First-principles data

According to PBEsol, a (100) thin film of As2CaPd2 (about 9 Å thick (on the ordered crystal's own axes), with Ge for the outermost As) (remark: doubtful) has a density of states within about 0.2 eV of the Fermi level of 0.542 states/eV per atom.